Calculated properties

DFT-HSE06 gives K2BaTa2O7 [I4/mmm] a theoretical energy band gap of 3.58 eV.

DFT-HSE06 gives AuTe2Br [Cmcm] a theoretical energy band gap of 0.00 eV.

DFT-HSE06 gives CaAg2ZrF8 [I-4] a theoretical energy band gap of 4.38 eV.

r2SCAN+U predicts that Sr2TiTaO6 [P-1] has a theoretical energy band gap of 0.62 eV.